First-principles data

compound & symmetry & case & theory & remark & result \\
\hline
HfSiO4 & I41/amd & P on Si's site next to a vacancy of O, charge -1, atom: P with 2 O at 1.65 Å and 1 Si at 2.36 Å, part of the defect & PBEsol ΔSCF on r2SCAN geometries & such values missed their lab check, which had only other elements & core-level P 2p binding-energy shift (relative to P on Si's site at charge +1) -4.12 eV \\
SiMe3(NMe2) adsorbed on Pt(111), with a quarter layer of O in fcc hollows (2×2) & - & coverage 0.94 per nm², intact & r2SCAN+rVV10 & - & deformation energy of the surface 0.03 eV; deformation energy of the adsorbate 0.38 eV; interaction energy of the deformed adsorbate and surface -1.65 eV; nonlocal dispersion term of the adsorption energy -0.64 eV \\
isolated Mg adatom on Ag(111) at an A step (square microfacet) & - & - & transition-state theory on PBEsol with r2SCAN+rVV10's prefactor & the same calculation in r2SCAN+rVV10 missed its lab check on barriers; the prefactor is assumed, and may be tenfold off & rate per path of descending the step by exchange (25 °C) 6.5e+06 s⁻¹; rate per path of descending the step by exchange (100 °C) 8.3e+07 s⁻¹; rate per path of descending the step by exchange (250 °C) 1.5e+09 s⁻¹; rate per path of descending the step by exchange (400 °C) 7.6e+09 s⁻¹ \\
hydroxyl-covered (0001) face of alpha-Al$_{2}$O$_{3}$ with 15.3 bridged OH groups/nm² & - & band of the C-H stretch of CH bonded to two C and Ru (4 modes per cell) at the reacting site after the step O-H* + Ru(EtCp)2 → O-Ru(EtCp)* + EtCpH, cell area 1.4 nm² & rev-vdW-DF2 & such values missed their lab check in r2SCAN+rVV10; the product may have lower forms & harmonic wavenumber (intensity-weighted mean) 3100 cm-1 \\
unsupported monolayer graphene & - & one impact of a neutral 25 eV Ne atom, incident along the normal, aimed at a point 0.1 Å from the highest C atom, on a line that passes 0.10 Å from C at the top and 1.36 Å from C at the top, slab at 0 K, at the moment of the greatest force on the projectile & r2SCAN+rVV10 on r2SCAN geometries & not checked against measurements; one trajectory, not a mean & potential energy (relative to the slab at rest and the projectile far away) 15.26 eV \\
amorphous In-Ga-Zn oxide (In:Ga:Zn = 3:2:1) & - & Ga atom (bonded to 4 O; to 5 O without the defect; 2.42 Å from the defect) at an O vacancy (charge +2; the missing O was bonded to 3 In and 1 Ga; nearest metals In at 2.3 Å, In at 2.4 Å, Ga at 2.4 Å, In at 2.5 Å and Ga at 3.7 Å) & LAK on r2SCAN geometries & such values missed their lab check; a learned potential made the glass & quadrupole coupling C_Q of ⁷¹Ga 17.5 MHz \\
a-InGaO (In:Ga = 2:1) & - & In atom (bonded to 6 O; 2.80 Å from the defect) at interstitial H (charge -1; as a hydroxyl; nearest metals Ga at 2.4 Å, In at 2.7 Å, In at 2.8 Å, Ga at 2.8 Å and In at 3.0 Å) & LAK on r2SCAN geometries & such values missed their lab check, which had only other elements; a learned potential made the glass; it may ionize in a larger cell; metals trap two of the electrons, and in HSE06 such forms are almost never as stable as charge +1 & quadrupole coupling C_Q of ¹¹⁵In 70 MHz \\
gas-phase oxidative insertion of Ir(Me-amd)(CO)$_{2}$ into SiH$_{2}$Cl$_{2}$ to form IrH(Me-amd)(SiHCl$_{2}$)(CO)$_{2}$ & - & Me-amd: N,N'-dimethylacetamidinate & ωB97M-V//ωB97X-D3(BJ) & this method missed its lab check on activation energies & activation enthalpy at 298 K (from separated reactants, singlet path) 25.2 kJ/mol \\
beta-Si$_{3}$N$_{4}$ & P6$_{3}$/m, hexagonal & Al$_{Si}$-Hf$_{Si}$ pair, charge 0, spin 1/2, about Cs symmetry, nucleus: Si with 4 N at 1.69 to 1.76 Å, 3.63 Å from the atom with the most spin, mean of 2 alike & r2SCAN on HSE06 geometries & - & net spin on the atom (in its Voronoi cell) 0.000 electrons \\
the gas-phase insertion Pt(CH3)2(CO)2 + SiCl2 → Pt(SiCl2CH3)(CH3)(CO)2 & - & - & transition-state theory with Eckart tunneling on PBE0-D3(BJ)//ωB97X-D3(BJ) & the same calculation in ωB97M-V missed its lab check on rates; overstated, as the saddle lies below the reactants; may be far slower at low pressure & log10 of the rate constant in cm³ molecule⁻¹ s⁻¹ (100 °C, high-pressure limit) -11.9; log10 of the rate constant in cm³ molecule⁻¹ s⁻¹ (200 °C, high-pressure limit) -12.7; log10 of the rate constant in cm³ molecule⁻¹ s⁻¹ (300 °C, high-pressure limit) -13.1; log10 of the rate constant in cm³ molecule⁻¹ s⁻¹ (400 °C, high-pressure limit) -13.4 \\
In(CH$_{3}$)$_{3}$ + CH$_{3}$CH$_{2}$OH → In(CH$_{3}$CH$_{2}$O)(CH$_{3}$)$_{2}$ + CH$_{4}$ (gas-phase protonolysis) & - & - & ωB97M-V//ωB97X-D3(BJ) & - & Eckart tunneling factor at the highest transition state (100 °C) 3.4; Eckart tunneling factor at the highest transition state (200 °C) 2.1; Eckart tunneling factor at the highest transition state (300 °C) 1.7; Eckart tunneling factor at the highest transition state (400 °C) 1.4 \\
C diffusion along the coincidence interface of Mo(110) with N-terminated wurtzite AlN(000-1) & - & matched at 6:5 surface cells, rotated by 19.5°, AlN strained by 1.4% and -0.6% & RPBE & the same calculation in r2SCAN missed its lab check; an idealized interface; some host atoms leave their sites in the lowest form & segregation energy from its most stable site in bulk Mo (negative if bound) -1.17 eV \\
AlN(0001), with three F for every four top Al atoms & - & surface Al atom (bonded to 3 N and F; 1.8 Å below the adsorbate-free surface's top heavy atom) beside intact adsorbed HNMe2, coverage 1.00 per nm² & r2SCAN+rVV10 & the slab has an unscreened polarization field; a bond of the surface opens & shortest bond length Al-N 1.86 Å; longest bond length Al-N 1.92 Å; bond length Al-F 1.91 Å \\
W(110) with half a monolayer of O adsorbed at three-fold hollows in a (2×1) pattern & - & Mo atom (in ClMoO2; bonded to 2 O and Cl, and to O and W of the surface) of the adsorbed product of the step MoO2Cl2 → MoO2Cl* + Cl*, 0.88 nm⁻² coverage & RPBE ΔSCF on r2SCAN+rVV10 geometries & its lab check passed, but had no case like this; its calibration, in a metal, may not carry over; the product may have lower forms; less sure for a transition metal in a compound & core-level Mo 3d5/2 binding energy (from the Fermi level, calibrated to one measured line) 229.34 eV \\
amorphous Al2O3 on amorphous InGaZn4O7 & - & Ga atom (bonded to 3 O at 1.88 to 2.06 Å and 1 Zn at 2.38 Å; 1.7 Å from the defect's centre; 2.2 Å into the amorphous InGaZn4O7 from the interface) at an O vacancy (charge 0; 1.0 Å into the amorphous InGaZn4O7 from the interface) in a stack & HSE06 ΔSCF & atoms' shifts narrowly missed their lab check; one small model of the interface; includes a wider rearrangement of the stack; atoms move off their sites & core-level Ga 2p binding-energy shift (relative to the same atom without the defect) -0.77 eV \\
low quartz (SiO$_{2}$) & - & Ga$_{Si}$-P$_{Si}$ pair, charge +1, spin 1/2, about C1 symmetry, nucleus: Si with 4 O at 1.59 to 1.69 Å, 1.69 Å from the atom with the most spin & DFT-HSE06 & HSE06, which gave the structure, may spread the hole too far; the isotropic part lacks core polarization & isotropic ²⁹Si hyperfine coupling a 29.2 MHz; axial ²⁹Si hyperfine coupling b (A∥ = a + 2b) -0.64 MHz \\
InGaZnO$_{4}$ (amorphous, low density, 4.75 g/cm³) & - & In atom (neighbours O at 2.09, 2.13, 2.20 and 2.36 Å; H at 2.02 Å; nearest metal Ga at 3.01 Å; 1.76 Å from the defect) with the most spin in its sphere at an O vacancy holding one H (charge 0; as H on metal; the missing O was bonded to 3 In; nearest metals In at 1.8 Å, In at 2.0 Å, In at 2.2 Å, Zn at 3.1 Å and Zn at 3.3 Å) & LAK on r2SCAN geometries & a learned potential made the glass; it may ionize in a larger cell; this form is never the stable one in HSE06 & net s spin on the atom (in its PAW sphere) 0.087 electrons; net p spin on the atom (in its PAW sphere) 0.062 electrons; net d spin on the atom (in its PAW sphere) 0.005 electrons \\
F-precovered Ir(211) (14.6 F per nm²) with adsorbed BH$_{2}$ & - & surface cell area 1.09 nm² & r2SCAN+rVV10//rev-vdW-DF2 & the same calculation in rev-vdW-DF2 missed its lab check on clean surfaces; the layer rearranges into a higher form than its reference, and a lower one may exist; an adsorbed state may be short-lived; the layer has a lower arrangement that the search missed & change in adsorption energy from the clean surface (positive if weaker) 0.43 eV \\
amorphous In-Ga-Zn-O (In:Ga:Zn = 1:3:2) & - & Zn atom (neighbours O at 1.97, 1.98 and 1.99 Å; H at 1.68 Å; nearest metal Ga at 2.89 Å; 1.68 Å from the defect) at interstitial H (charge -1; as H on metal; nearest metals Zn at 1.7 Å, Zn at 1.7 Å, Ga at 2.6 Å, Ga at 3.0 Å and Zn at 3.6 Å) & r2SCAN ΔSCF & not checked against measurements; a learned potential made the glass; usually not the lowest form at this charge; without the cell's charged background, about 0.2 eV higher per unit of positive charge & core-level Zn 2p binding-energy shift (relative to its element's mean in the defect-free film) 0.04 eV \\
amorphous Ga-Zn oxide (Ga:Zn = 5:1) & - & O atom (bonded to 2 Ga and 2 Zn; 2.92 Å from the defect) at interstitial H (charge +1; as a hydroxyl; nearest metals Ga at 2.4 Å, Zn at 2.6 Å, Ga at 2.6 Å, Zn at 3.1 Å and Ga at 3.1 Å) & DFT-r2SCAN & not checked against measurements; a learned potential made the glass; includes a lasting rearrangement of the glass; without the cell's charged background, about 0.2 eV higher per unit of positive charge; with the core hole its sign may differ & initial-state O 1s binding-energy shift (relative to its element's mean in the defect-free film) 0.40 eV; initial-state O 1s binding-energy shift (relative to the same atom without the defect) 0.28 eV \\
AlCl3* → AlCl2* + Cl* on Al-terminated Al3Ti(110) with 17.1 Al/nm² preadsorbed & - & 1.4 nm² of surface per periodic cell & harmonic transition-state theory on rev-vdW-DF2 & this method missed its lab check on clean surfaces' barriers; the surface itself rearranges; may be too fast, as any rise to the separated fragments isn't counted & log10 of the forward rate constant in s⁻¹ (200 °C) 11.4; log10 of the forward rate constant in s⁻¹ (300 °C) 11.6; log10 of the forward rate constant in s⁻¹ (400 °C) 11.8 \\
CH$_{3}$N(CH$_{3}$)CH$_{2}$CHNCH$_{2}$* → CH$_{3}$N(CH$_{3}$)CH$_{2}$CHNCH* + H* on the Al-terminated NiAl(100) surface & - & - & RPBE//rev-vdW-DF2 & - & activation barrier from the adsorbed reactant 0.48 eV \\
shorted FeCAP made of (001)-oriented Pca21 Hf$_{0.5}$Zr$_{0.5}$O$_{2}$ and (100)-oriented, oxygen-terminated RuO$_{2}$ electrodes & - & 8 cation planes thick, ordered alloy, rutile RuO2 strained to fit the film, abrupt single-domain model, polarization counted from cubic fluorite, with 1/2 O added and 1/2 H added for each outermost cation at its top interface & TASK on r2SCAN+rVV10 geometries & not checked against measurements; sensitive to spin & difference between the polarities in the two interfaces' mean electron barrier (polarized up minus down) 0.86 eV \\
Ta$_{2}$AlC & P6$_{3}$/mmc, hexagonal & Rh$_{C}$ center & DFT-r2SCAN & - & magnetic moment of Rh 0 μB; relaxation volume 9.7 Å³; shortest Rh-C distance 2.16 Å; shortest Rh-Ta distance 2.57 Å; shortest Rh-Al distance 2.75 Å \\
In on P's site near the interface of Al2O3 on In-terminated InP(001) & - & 4.7 Å into the InP from interface 2, the lower cation-terminated (001) face of InP against Al2O3, at a site bonded to 4 In & DFT-HSE06 & one site in one model; a metastable level; this method missed its lab check & transition level above valence band of InP (+2/+1) 0.56 eV; transition level below conduction band of InP (+2/+1) 0.76 eV; transition level above valence band of amorphous Al2O3 (+2/+1) 1.83 eV; transition level below conduction band of amorphous Al2O3 (+2/+1) 3.61 eV; transition level above valence band of InP (+1/0) 0.51 eV; transition level below conduction band of InP (+1/0) 0.81 eV \\
zinc-blende InAs & F-43m, cubic & Co$_{In}$ center, 1 × 10^20 defects per cm^3, each with charge -1 and 3 unpaired electrons, no phonon scattering by free carriers & PBEsol (partly with r2SCAN force constants) + T-matrix and Boltzmann transport & the same calculation in r2SCAN missed its lab check on dopants that give free carriers; the defect's scattering is probably a little low; leaves out scattering by the defect's spin or reorientation; the host's gap nearly or wholly closes in this functional & lattice thermal conductivity at 200 K 23.5 W/(m K); lattice thermal conductivity at 400 K 11.4 W/(m K); lattice thermal conductivity at 600 K 7.22 W/(m K) \\
zinc-blende SiGe & F-43m, cubic & Mn$_{i}$ center, an ordered alloy, charge +2, spin 5/2, about Td symmetry, nucleus: Mn with 4 Si at 2.51 to 2.52 Å and 6 Ge at 2.83 Å, part of the defect and with the most spin & r2SCAN on HSE06 geometries & not checked against measurements & quadrupole coupling eQVzz/h of ⁵⁵Mn 0.00 MHz \\
MoN & Pnma & dissolved Na, rich limits set by the pure elements or spontaneous vacancies, ignoring other compounds & PBEsol on r2SCAN geometries & the same calculation in r2SCAN missed its lab check; the perfect host can distort, which makes this less sure; this route is in doubt & equilibrium activation energy of diffusion by Mo vacancies, from its most stable site (Mo-rich) 3.92 eV; equilibrium activation energy of diffusion by Mo vacancies, from its most stable site (N-rich) 2.85 eV \\
HfO2/SiO2 on Si(001) & - & O atom (bonded to 3 Hf at 2.00 to 2.12 Å; 2.6 Å from the defect's centre; 4.5 Å into the amorphous HfO2 from the SiO2/HfO2 interface nearest the channel's upper face) at an O vacancy (charge +2; 3.5 Å into the amorphous HfO2 from the SiO2/HfO2 interface nearest the channel's upper face) in a stack & r2SCAN ΔSCF on HSE06 geometries & atoms' shifts narrowly missed their lab check; one small model of the interface; atoms move off their sites; the defect has rebonded away from its first site; a final state kept from drawing electrons into an empty level; includes this model's interface dipole & core-level O 1s binding-energy shift (relative to the mean line inside the amorphous SiO2 on the channel's upper face without the defect) -1.49 eV \\
ZB InP & - & migration of the N$_{P}$–V$_{P}$ pair, path: the lowest for long-range travel, charge -1 & DFT-HSE06 & a rival form or path lies close; the same calculation in r2SCAN missed its lab check & lowest principal value of the saddle's elastic dipole less the ground state's orientation average (positive if it expands the crystal) -7.3 eV; middle principal value of the saddle's elastic dipole less the ground state's orientation average (positive if it expands the crystal) 5.9 eV; highest principal value of the saddle's elastic dipole less the ground state's orientation average (positive if it expands the crystal) 12.8 eV \\
zinc-blende GaP & F-43m, cubic & As hopping between interstitial positions, path: the lowest for long-range travel, charge +1 & DFT-r2SCAN & a rival form or path lies close; not checked against measurements & migration volume (positive if pressure raises the barrier) -1.5 Å³; slope of the migration barrier with tensile biaxial strain in the (001) plane (minimum over orientations) -11 meV/%; slope of the migration barrier with tensile biaxial strain in the (001) plane (maximum over orientations) 38 meV/%; slope of the migration barrier with tensile strain under uniaxial stress along [110] (minimum over orientations) -60 meV/%; slope of the migration barrier with tensile strain under uniaxial stress along [110] (maximum over orientations) 57 meV/% \\
rock-salt MgO & - & Al$_{Mg}$-Ga$_{Mg}$ pair, charge 0, atom: Al with 6 O at 1.93 to 2.00 Å, part of the defect & r2SCAN ΔSCF & such values missed their lab check, which had only other elements & core-level Al 2p binding-energy shift (relative to Al on Mg's site at charge +1) -0.48 eV; initial-state part of the Al 2p shift (relative to Al on Mg's site at charge +1) -0.43 eV; final-state (screening) part of the Al 2p shift (relative to Al on Mg's site at charge +1) -0.05 eV \\